HSE06 on r2SCAN+rVV10 geometries run on Hf-doped CaTiO3 perovskite (5 Hf replacing Ti per 8 f.u.), one quasi-random realization, no residual stress (remark: not checked against measurements) finished: E − 0.375 E(perovskite CaTiO3) − 0.625 E(perovskite CaHfO3) = 62.1 meV per formula unit